Simulation summary

H4MgZr [R3m, No. 160] by r²SCAN -> mean atomic volume 9 Å³ per atom
Rb3ScSe6Y2 [C2/m, No. 12] by r²SCAN -> mean atomic volume 30 Å³ per atom